When PdPt2Sb2 in R-3m (+2% uniaxial strain along [1-100], other dimensions held) is calculated with r2SCAN (remark: without LO-TO splitting), the top optical phonon is 175 cm-1.